[DFT-HSE06] ordered In0.5Ga0.5Se in P-6m2: computed electronic band gap = 1.28 eV
[DFT-r2SCAN] cubic CaZrO3 (remark: doubtful): directionally averaged hole effective mass (harmonic mean) = 1.290 m_0
[DFT-PBEsol] Co2ZrSi2 in I4/mmm: lattice parameter along the a axis = 3.703 Å, c lattice constant = 9.585 Å, density ρ = 6.703 g/cm3, average nearest-neighbor distance = 2.350 Å, shortest Co–X distance (X in the first shell) = 2.220 Å, maximum first-shell Co–neighbour separation r_max = 2.220 Å
[DFT-PBEsol] Sr2RuSnO6 in I4/m, +0.5% [001] uniaxial strain: lattice parameter along the a axis = 5.571 Å, c lattice constant = 8.147 Å, density ρ = 6.449 g/cm3, average nearest-neighbor distance = 2.108 Å, shortest Sn–X distance (X in the first shell) = 2.047 Å, maximum first-shell Sn–neighbour separation r_max = 2.083 Å
[DFT-PBE] HfZr2N3 in I4/mmm: V/N = 12.0 Å³/atom
[PET-OMat-S (machine-learned potential)] AgTlSe2 in I4_1/amd: formation enthalpy = -0.12 eV/atom
[DFT-PBE] KScZr2O6 in Amm2: average electron effective mass = 1.65 m_0
[DFT-PBE] CuScSi2O6 in C2/c: formation enthalpy = -2.47 eV/atom
[BLYP] AgInI2 in I4/mcm: computed electronic band gap = 0.96 eV
[DFT-PBE] Au3AgCuIn in P-6m2, at 2.5 GPa: V/N = 17.5 Å³/atom
[DFT-PBE] Sr4AgCuO8 in C2/m, -4.5% biaxial strain in the (001) plane, other dimensions held: E_strain = 51.14 meV atom⁻¹, mean biaxial stress (tension positive) = -14.34 GPa
[DFT-PBEsol] Mg2SiMoO7 in Cm: computed electronic band gap = 2.48 eV